Formula; Symmetry; Case; Method; Remark; Result
Ba2CuPoO6; Fm-3m; P_Po defect, 1 out of 4; MGGAC; -; DOS within ~0.4 eV of EF 0.411 states/eV per atom
K4InBr4Cl; I4/m; -; HSE06; -; computed bandgap 4.00 eV
RbLiGeF6; P312; (11-20) surface, 10.4 Å thick film; r2SCAN; -; γ_surf 0.67 J/m^2
PtPd3In4; R3; neutral Pt vacancy, 32-atom cell, from the pure elements; r2SCAN; -; formation energy E_f 1.31 eV
scandium gallium oxide (Sc3GaO); Pmmm; -; PBEsol; -; computed bandgap 0.00 eV
lanthanum nitride (LaN2); I4/mmm; V_N× defect, 24-atom host supercell; PBEsol; -; DOS within ~0.4 eV of EF 0.525 states/eV per atom
La2LuScO6; P-6m2; Cl substituting for O (next to 3 Lu), 1 in 24; HSE06; doubtful: two programs disagree under PBEsol; substitution energy 3.63 eV
Cs3AlGa2Bi3H3; R3; -; HSE06; -; computed bandgap 0.55 eV
La6PS5; C2/m; (010) surface, 12.4 Å film; r2SCAN; doubtful; DOS within ~0.2 eV of EF 0.405 states/eV per atom
intermetallic TiIr6Rh; Fm-3m; Au_Rh defect, 1 out of 4; r2SCAN; -; substitution energy 1.77 eV
Fe3Co4Pt2Ni; P4mm; neutral Ni vacancy, 40-atom cell, from the pure elements; r2SCAN; -; formation energy E_f 0.78 eV
Ga8Se3S5; P1; neutral Ga vacancy (site 1 of 8), 32-atom cell; PBE0; -; maximum site-projected spin moment 0.115 Bohr magnetons